DFT results

(100) Hf2NiAs surface in P21/m, spin polarization neglected
functional: DFT-r2SCAN
γ_surf: 1.84 J/m²

(100) Bi14O16(SO2)(SO4)4 surface in C2
functional: r2SCAN+rVV10
remark: may be polar
γ_surf: 0.56 J/m²